Calculated properties

Formula; Space group; System; Method; Result
Sr₂Bi₂Te₅; #164; -; rVV10; density of states within about 0.2 eV of the Fermi energy 1.022 states/eV per atom
CdZn3S4; P3m1; -1% biaxial strain in the (0001) plane; TPSS; orientationally averaged effective hole mass (harmonic average) 0.527 m₀
SBN50 (BaSrNb₄O₁₂); #10; -; MACE-MPA-0+D3(BJ) (machine-learned potential); atomic volume 15.3 Å³ per atom
Sc3Ga2N5; C2/m; -; DFT-LDA; me* 0.39 m₀
W₅GeSi₉; #44; ε_[010] = -2.4%, uniaxial; DFT (PBEsol); "maximum first-shell bond length around tungsten 2.685 angstrom; average Poisson strain 0.521 %"
Ba2SrTi3O9; Amm2; -2.25% uniaxial strain along [100]; DFT (PBE); calculated lowest direct band-gap energy E_dir 2.859 eV
strontium hydride fluoride (SrHF); #216; -; DFT-LDA; orientationally averaged effective hole mass (harmonic average) 6.305 m₀
Cd2SnMgO4; Pmm2; -1.6% biaxial strain in the (001) plane; PBE0@PBE; calculated band-gap energy 2.10 eV
Hf₃Si₃N₈; #146; ε_[0001] = +1.5%, uniaxial; HSE06@PBE; calculated lowest direct band-gap energy E_dir 4.014 eV
Ru₂Co₂PtAl₅; #99; ε_[001] = -2.4%, uniaxial; DFT (PBE); calculated band-gap energy 0.00 eV
CdNiO₂; #156; -; HSE06 hybrid DFT; maximum local spin moment 1.625 μ_B
tetratantalum hafnium pentacarbide (HfTa₄C₅); #71; uniaxially strained by +1% along [001], zero transverse strain; DFT (PBE); "density of states within about 0.2 eV of the Fermi energy 0.276 states/eV per atom; strain energy per atom 1.724 meV per atom; σ_uniaxial (tensile > 0) 5.568 GPa"